First-principles data

Sn₃CaO₇ [P-1] by the study of doping limits (r2SCAN, against HSE06's band edges) → p-type doping limit above the valence-band top 1.68 eV, n-type doping limit below the conduction-band bottom -1.02 eV
SnSe2 [P42/nmc] by the study of doping limits (r2SCAN+rVV10, against HSE06's band edges) → p-type doping limit above the valence-band top -0.55 eV
InScN₂ [R-3m] by the study of doping limits (r2SCAN, against HSE06's band edges) → p-type doping limit above the valence-band top 0.38 eV, n-type doping limit below the conduction-band bottom 0.96 eV, higher doping limit 0.96 eV
InNaSeS [R3m] by the study of doping limits (r2SCAN, against HSE06's band edges) → p-type doping limit above the valence-band top 0.33 eV, n-type doping limit below the conduction-band bottom 0.09 eV, higher doping limit 0.33 eV